Calculated properties

crystal  symmetry  method  result
ScHf3  P63/mmc, No. 194  r2SCAN  Drude plasma energy ħΩ_p 3.16 eV; rms Fermi velocity ⟨v_F²⟩^(1/2) 3.69 ×10⁵ m/s; ρ0 × λ 19.3 ×10⁻¹⁶ Ω m²; lowest Drude plasma frequency 3.08 eV; maximum plasma frequency 3.31 eV; ρλ along the most favorable axis 16.5 ×10⁻¹⁶ Ω m²
Ag4MnSe4  I-42m, No. 121  r2SCAN  Drude plasma energy ħΩ_p 1.13 eV; rms Fermi velocity ⟨v_F²⟩^(1/2) 2.41 ×10⁵ m/s; ρ0 × λ 98.7 ×10⁻¹⁶ Ω m²; spin polarization of the current 61 %
Ba2PdZn6Al  R-3m, No. 166  r2SCAN  Drude plasma energy ħΩ_p 2.86 eV; rms Fermi velocity ⟨v_F²⟩^(1/2) 3.87 ×10⁵ m/s; ρ0 × λ 24.7 ×10⁻¹⁶ Ω m²; lowest Drude plasma frequency 2.84 eV; maximum plasma frequency 2.91 eV; ρλ along the most favorable axis 23.8 ×10⁻¹⁶ Ω m²
Zr4AlN2  Cmcm, No. 63  r2SCAN  Drude plasma energy ħΩ_p 3.19 eV; rms Fermi velocity ⟨v_F²⟩^(1/2) 4.11 ×10⁵ m/s; ρ0 × λ 20.9 ×10⁻¹⁶ Ω m²; lowest Drude plasma frequency 2.04 eV; maximum plasma frequency 4.58 eV; ρλ along the most favorable axis 10.6 ×10⁻¹⁶ Ω m²